Within DD-r2SCAN, Nb on Ga's site in beta-Ga2O3 (space group C2/m) (in its lowest form at each charge) (remark: not checked against measurements) is found to have a lowest diagonal component of the elastic dipole tensor in its principal axes, for charge state +2 and a Fermi level at the valence band edge (positive if it swells the crystal) of 5.2 eV, a middle eigenvalue of the elastic dipole tensor, charge state +2, E_F at the valence band maximum (positive for lattice expansion) of 8.1 eV and a largest principal elastic dipole component, q = +2, Fermi level referenced to and set at the VBM (positive sign for lattice dilation) of 9.9 eV.
Within r2SCAN meta-GGA, Sc replacing La in hexagonal La₂O₃ (space group P-3m1) (ground-state structure at each charge state q) (remark: the supercell may bias an open shell's anisotropy; not checked against measurements) is found to have a lowest diagonal component of the elastic dipole tensor in its principal axes, for charge state +1 and a Fermi level at the valence band edge (positive if it swells the crystal) of -6.9 eV, a middle eigenvalue of the elastic dipole tensor, charge state +1, E_F at the valence band maximum (positive for lattice expansion) of -6.5 eV and a largest principal elastic dipole component, q = +1, Fermi level referenced to and set at the VBM (positive sign for lattice dilation) of -0.5 eV.
Within r2SCAN meta-GGA, S replacing Ta in θ-TaN (space group P-6m2) (remark: not checked against measurements) is found to have a lowest eigenvalue of the elastic dipole tensor (positive for lattice expansion) of 3.2 eV, an intermediate eigenvalue of the elastic dipole tensor (positive for lattice expansion) of 5.8 eV and a largest eigenvalue of the defect force-dipole tensor (positive when the defect expands the lattice) of 5.8 eV.
The O interstitial complexed with the H interstitial in zinc-blende Si₀.₅Ge₀.₅ (ordered phase of the alloy, minimum-energy defect configuration at each q) was studied in DD-r2SCAN (remark: not checked against measurements), where its lowest diagonal component of the elastic dipole tensor in its principal axes, for charge state -1 and a Fermi level at the valence band edge (positive if it swells the crystal) equals 1.2 eV, its middle eigenvalue of the elastic dipole tensor, charge state -1, E_F at the valence band maximum (positive for lattice expansion) equals 2.5 eV and its largest principal elastic dipole component, q = -1, Fermi level referenced to and set at the VBM (positive sign for lattice dilation) equals 15.1 eV.
Mn replacing Sn in rutile SnO₂ (space group P4₂/mnm) (ground-state structure at each charge state q) was studied in HSE06 hybrid DFT (remark: the supercell may bias an open shell's anisotropy; not checked against measurements), where its lowest diagonal component of the elastic dipole tensor in its principal axes, for charge state +1 and a Fermi level at the valence band edge (positive if it swells the crystal) equals -12.1 eV, its middle eigenvalue of the elastic dipole tensor, charge state +1, E_F at the valence band maximum (positive for lattice expansion) equals -11.3 eV and its largest principal elastic dipole component, q = +1, Fermi level referenced to and set at the VBM (positive sign for lattice dilation) equals -6.1 eV.
Within RPBE, Ni on Ta's site next to a vacancy of Ta in Ta (space group Im-3m) (in the lowest form on its migration path) (remark: the same calculation in PBEsol missed its lab check) is found to have a lowest eigenvalue of the elastic dipole tensor (positive for lattice expansion) of -18.4 eV, an intermediate eigenvalue of the elastic dipole tensor (positive for lattice expansion) of -18.4 eV and a largest eigenvalue of the defect force-dipole tensor (positive when the defect expands the lattice) of -17.9 eV.
Ru on Ga's site in wurtzite GaN (space group P63mc) (in its lowest form at each charge) was studied in DD-r2SCAN (remark: not checked against measurements), where its lowest principal value of the force dipole tensor at defect charge q = 0 (positive when it dilates the crystal) equals 0.9 eV, its second-largest principal component of the elastic dipole tensor for charge state 0 (positive if the defect expands the lattice) equals 3.6 eV and its largest principal value of the elastic dipole tensor in charge state 0 (positive for lattice expansion) equals 9.8 eV.
Within DD-r2SCAN, Sb replacing Zr in monoclinic ZrO₂ (space group P2₁/c) (ground-state structure at each charge state q) (remark: not checked against measurements) is found to have a lowest diagonal component of the elastic dipole tensor in its principal axes, for charge state +1 and a Fermi level at the valence band edge (positive if it swells the crystal) of -9.3 eV, a middle eigenvalue of the elastic dipole tensor, charge state +1, E_F at the valence band maximum (positive for lattice expansion) of -1.9 eV and a largest principal elastic dipole component, q = +1, Fermi level referenced to and set at the VBM (positive sign for lattice dilation) of 6.2 eV.
The H interstitial in rhombohedral perovskite LaAlO₃ (ground-state structure at each charge state q) was studied in DD-r2SCAN (remark: rough, as the host's stress is far from linear; not checked against measurements), where its lowest diagonal component of the elastic dipole tensor in its principal axes, for charge state +1 and a Fermi level at the valence band edge (positive if it swells the crystal) equals 1.2 eV, its middle eigenvalue of the elastic dipole tensor, charge state +1, E_F at the valence band maximum (positive for lattice expansion) equals 2.6 eV and its largest principal elastic dipole component, q = +1, Fermi level referenced to and set at the VBM (positive sign for lattice dilation) equals 11.9 eV.
Within DFT (PBEsol), a missing Ni atom complexed with Ga replacing Ni in B31 NiSi (at the energy minimum of the migration path) (remark: a rival form or path lies close; not checked against measurements) is found to have a lowest eigenvalue of the elastic dipole tensor (positive for lattice expansion) of -0.3 eV, an intermediate eigenvalue of the elastic dipole tensor (positive for lattice expansion) of 2.2 eV and a largest eigenvalue of the defect force-dipole tensor (positive when the defect expands the lattice) of 5.7 eV.
Ge replacing Si in Si₂N₂O (space group Cmc2₁) (ground-state structure at each charge state q) was studied in DD-r2SCAN (remark: not checked against measurements), where its lowest principal value of the force dipole tensor at defect charge q = 0 (positive when it dilates the crystal) equals 3.0 eV, its second-largest principal component of the elastic dipole tensor for charge state 0 (positive if the defect expands the lattice) equals 4.2 eV and its largest principal value of the elastic dipole tensor in charge state 0 (positive for lattice expansion) equals 4.7 eV.
Within HSE06 hybrid DFT, interstitial H next to interstitial N in wurtzite AlN (space group P63mc) (in its lowest form at each charge) (remark: not checked against measurements) is found to have a lowest diagonal component of the elastic dipole tensor in its principal axes, for charge state -2 and a Fermi level at the valence band edge (positive if it swells the crystal) of 4.4 eV, a middle eigenvalue of the elastic dipole tensor, charge state -2, E_F at the valence band maximum (positive for lattice expansion) of 24.9 eV and a largest principal elastic dipole component, q = -2, Fermi level referenced to and set at the VBM (positive sign for lattice dilation) of 25.2 eV.
The C interstitial complexed with substitutional Sn in Si (ground-state structure at each charge state q) was studied in DD-r2SCAN, where its lowest diagonal component of the elastic dipole tensor in its principal axes, for charge state +1 and a Fermi level at the valence band edge (positive if it swells the crystal) equals 1.2 eV, its middle eigenvalue of the elastic dipole tensor, charge state +1, E_F at the valence band maximum (positive for lattice expansion) equals 13.9 eV and its largest principal elastic dipole component, q = +1, Fermi level referenced to and set at the VBM (positive sign for lattice dilation) equals 22.9 eV.
Within HSE06 hybrid DFT, N replacing C complexed with B replacing C in 4H-SiC (ground-state structure at each charge state q) (remark: not checked against measurements) is found to have a lowest principal value of the force dipole tensor at defect charge q = 0 (positive when it dilates the crystal) of 2.5 eV, a second-largest principal component of the elastic dipole tensor for charge state 0 (positive if the defect expands the lattice) of 3.2 eV and a largest principal value of the elastic dipole tensor in charge state 0 (positive for lattice expansion) of 3.6 eV.
Within DD-r2SCAN, N replacing O complexed with F replacing O in theta-Al₂O₃ (ground-state structure at each charge state q) (remark: not checked against measurements) is found to have a lowest principal value of the force dipole tensor at defect charge q = 0 (positive when it dilates the crystal) of 4.4 eV, a second-largest principal component of the elastic dipole tensor for charge state 0 (positive if the defect expands the lattice) of 5.7 eV and a largest principal value of the elastic dipole tensor in charge state 0 (positive for lattice expansion) of 6.8 eV.
Within r2SCAN meta-GGA, Al on In's site in bixbyite In2O3 (space group Ia-3) (in its lowest form at each charge) (remark: not checked against measurements) is found to have a lowest principal value of the force dipole tensor at defect charge q = 0 (positive when it dilates the crystal) of -13.2 eV, a second-largest principal component of the elastic dipole tensor for charge state 0 (positive if the defect expands the lattice) of -13.2 eV and a largest principal value of the elastic dipole tensor in charge state 0 (positive for lattice expansion) of -11.4 eV.
Within r2SCAN meta-GGA, vanadium (V, which isn't a vacancy) on Ga's site in InGaZnO4 (space group P2/m) (with its cations ordered, in its lowest form at each charge) (remark: the supercell may bias an open shell's anisotropy; not checked against measurements) is found to have a lowest principal value of the force dipole tensor at defect charge q = 0 (positive when it dilates the crystal) of 1.2 eV, a second-largest principal component of the elastic dipole tensor for charge state 0 (positive if the defect expands the lattice) of 2.1 eV and a largest principal value of the elastic dipole tensor in charge state 0 (positive for lattice expansion) of 2.4 eV.
Fe replacing Hf in ordered Hf₀.₅Zr₀.₅O₂ (space group Pc) (ordered phase of the alloy, minimum-energy defect configuration at each q) was studied in HSE06 hybrid DFT (remark: the supercell may bias an open shell's anisotropy; not checked against measurements), where its lowest diagonal component of the elastic dipole tensor in its principal axes, for charge state -1 and a Fermi level at the valence band edge (positive if it swells the crystal) equals -2.8 eV, its middle eigenvalue of the elastic dipole tensor, charge state -1, E_F at the valence band maximum (positive for lattice expansion) equals -2.1 eV and its largest principal elastic dipole component, q = -1, Fermi level referenced to and set at the VBM (positive sign for lattice dilation) equals 2.2 eV.
A missing Cu atom in Cu₂O (space group Pn-3m) (ground-state structure at each charge state q) was studied in DD-r2SCAN (remark: not checked against measurements), where its lowest diagonal component of the elastic dipole tensor in its principal axes, for charge state -1 and a Fermi level at the valence band edge (positive if it swells the crystal) equals -6.9 eV, its middle eigenvalue of the elastic dipole tensor, charge state -1, E_F at the valence band maximum (positive for lattice expansion) equals -6.9 eV and its largest principal elastic dipole component, q = -1, Fermi level referenced to and set at the VBM (positive sign for lattice dilation) equals -6.6 eV.
Within HSE06 hybrid DFT, a missing Zn atom complexed with F replacing O in ZnO (ground-state structure at each charge state q) (remark: not checked against measurements) is found to have a lowest principal value of the force dipole tensor at defect charge q = 0 (positive when it dilates the crystal) of 4.3 eV, a second-largest principal component of the elastic dipole tensor for charge state 0 (positive if the defect expands the lattice) of 4.6 eV and a largest principal value of the elastic dipole tensor in charge state 0 (positive for lattice expansion) of 6.0 eV.
Within DFT (PBEsol), interstitial Ag in monoclinic HfO2 (space group P21/c) (in the lowest form on its migration path) (remark: a rival form or path lies close; not checked against measurements) is found to have a lowest diagonal component of the elastic dipole tensor in its principal axes, for charge state +1 and a Fermi level at the valence band edge (positive if it swells the crystal) of 7.5 eV, a middle eigenvalue of the elastic dipole tensor, charge state +1, E_F at the valence band maximum (positive for lattice expansion) of 13.9 eV and a largest principal elastic dipole component, q = +1, Fermi level referenced to and set at the VBM (positive sign for lattice dilation) of 17.8 eV.
The H interstitial complexed with O replacing As in AlAs (ground-state structure at each charge state q) was studied in HSE06 hybrid DFT (remark: not checked against measurements), where its lowest diagonal component of the elastic dipole tensor in its principal axes, for charge state +2 and a Fermi level at the valence band edge (positive if it swells the crystal) equals -4.4 eV, its middle eigenvalue of the elastic dipole tensor, charge state +2, E_F at the valence band maximum (positive for lattice expansion) equals 4.1 eV and its largest principal elastic dipole component, q = +2, Fermi level referenced to and set at the VBM (positive sign for lattice dilation) equals 5.5 eV.
Within DD-r2SCAN, a missing Mg atom complexed with Li replacing Mg in MgO (ground-state structure at each charge state q) (remark: the pair may not be bound; the supercell may bias an open shell's anisotropy; not checked against measurements) is found to have a lowest diagonal component of the elastic dipole tensor in its principal axes, for charge state -2 and a Fermi level at the valence band edge (positive if it swells the crystal) of 3.6 eV, a middle eigenvalue of the elastic dipole tensor, charge state -2, E_F at the valence band maximum (positive for lattice expansion) of 5.8 eV and a largest principal elastic dipole component, q = -2, Fermi level referenced to and set at the VBM (positive sign for lattice dilation) of 6.8 eV.
Within RPBE, Si replacing Al in L12 Al₃Sc (space group Pm-3m) (remark: not checked against measurements) is found to have a lowest eigenvalue of the elastic dipole tensor (positive for lattice expansion) of -2.3 eV, an intermediate eigenvalue of the elastic dipole tensor (positive for lattice expansion) of -2.3 eV and a largest eigenvalue of the defect force-dipole tensor (positive when the defect expands the lattice) of -0.7 eV.
Within DD-r2SCAN, C on Si's site in beta-Si3N4 (space group P63/m) (in its lowest form at each charge) (remark: the supercell may bias an open shell's anisotropy; not checked against measurements) is found to have a lowest diagonal component of the elastic dipole tensor in its principal axes, for charge state +1 and a Fermi level at the valence band edge (positive if it swells the crystal) of -22.7 eV, a middle eigenvalue of the elastic dipole tensor, charge state +1, E_F at the valence band maximum (positive for lattice expansion) of -7.9 eV and a largest principal elastic dipole component, q = +1, Fermi level referenced to and set at the VBM (positive sign for lattice dilation) of 5.4 eV.
Within DFT (PBEsol), Si on Ir's site next to a vacancy of Ir in fcc Ir (space group Fm-3m) (in the lowest form on its migration path) (remark: this method missed its lab check) is found to have a lowest eigenvalue of the elastic dipole tensor (positive for lattice expansion) of -16.6 eV, an intermediate eigenvalue of the elastic dipole tensor (positive for lattice expansion) of -15.7 eV and a largest eigenvalue of the defect force-dipole tensor (positive when the defect expands the lattice) of -15.3 eV.
Within HSE06 hybrid DFT, As replacing Si in low quartz (SiO₂) (ground-state structure at each charge state q) (remark: not checked against measurements) is found to have a lowest diagonal component of the elastic dipole tensor in its principal axes, for charge state +1 and a Fermi level at the valence band edge (positive if it swells the crystal) of -2.7 eV, a middle eigenvalue of the elastic dipole tensor, charge state +1, E_F at the valence band maximum (positive for lattice expansion) of -1.8 eV and a largest principal elastic dipole component, q = +1, Fermi level referenced to and set at the VBM (positive sign for lattice dilation) of -1.1 eV.
Zn replacing Y in cubic Y₂O₃ (ground-state structure at each charge state q) was studied in HSE06 hybrid DFT (remark: not checked against measurements), where its lowest diagonal component of the elastic dipole tensor in its principal axes, for charge state -1 and a Fermi level at the valence band edge (positive if it swells the crystal) equals -6.1 eV, its middle eigenvalue of the elastic dipole tensor, charge state -1, E_F at the valence band maximum (positive for lattice expansion) equals -6.1 eV and its largest principal elastic dipole component, q = -1, Fermi level referenced to and set at the VBM (positive sign for lattice dilation) equals -1.9 eV.
An oxygen–hafnium divacancy in zircon-type HfSiO₄ (ground-state structure at each charge state q) was studied in HSE06 hybrid DFT (remark: not checked against measurements), where its lowest principal value of the force dipole tensor at defect charge q = 0 (positive when it dilates the crystal) equals -3.7 eV, its second-largest principal component of the elastic dipole tensor for charge state 0 (positive if the defect expands the lattice) equals 11.1 eV and its largest principal value of the elastic dipole tensor in charge state 0 (positive for lattice expansion) equals 22.2 eV.
Substitutional Si complexed with substitutional N in diamond (C) (ground-state structure at each charge state q) was studied in r2SCAN meta-GGA, where its lowest principal value of the force dipole tensor at defect charge q = 0 (positive when it dilates the crystal) equals 19.5 eV, its second-largest principal component of the elastic dipole tensor for charge state 0 (positive if the defect expands the lattice) equals 22.8 eV and its largest principal value of the elastic dipole tensor in charge state 0 (positive for lattice expansion) equals 45.2 eV.
The H interstitial complexed with a missing Ga atom in CuAu-type In₀.₅Ga₀.₅As (ordered phase of the alloy, minimum-energy defect configuration at each q) was studied in r2SCAN meta-GGA (remark: not checked against measurements), where its lowest principal value of the force dipole tensor at defect charge q = 0 (positive when it dilates the crystal) equals -4.2 eV, its second-largest principal component of the elastic dipole tensor for charge state 0 (positive if the defect expands the lattice) equals -3.8 eV and its largest principal value of the elastic dipole tensor in charge state 0 (positive for lattice expansion) equals 0.9 eV.
Si on Co's site next to a vacancy of Co in hcp Co (space group P63/mmc) (in the lowest form on its migration path) was studied in DFT (PBEsol) (remark: a rival form or path lies close; the same calculation in RPBE missed its lab check), where its lowest eigenvalue of the elastic dipole tensor (positive for lattice expansion) equals -7.2 eV, its intermediate eigenvalue of the elastic dipole tensor (positive for lattice expansion) equals -5.8 eV and its largest eigenvalue of the defect force-dipole tensor (positive when the defect expands the lattice) equals -5.3 eV.